| Compound | Symmetry | System | Theory | Remark | Result |
|---|---|---|---|---|---|
| PdCo₂ | P3̄m1 | (112̄0) face, 6.6 Å thick film | RPBE | - | magnetization M 1.35 μB per atom |
| ZrWC2 | P-6m2 | - | r2SCAN | - | bulk modulus B_0 302 GPa |
| ferroelectric orthorhombic hafnium oxide | - | (100) face, 7.8 Å thick film | PBE | doubtful: it includes the strain energy of another functional's geometry | surface energy σ 1.18 J/m² |
| Sn₃NbS₈ | P3̄m1 | nanosheet, 1 monolayer | vdW-DF-C09 | - | E_vac − E_F 5.91 eV |